First-principles data

[PBE] NaNbN2 in R-3m, +1% uniaxial strain along [1-100]: volume = 12.2 Å³/atom
[GW (G0W0@PBEsol)] In2YAlN4 in Pm: calculated band gap = 1.49 eV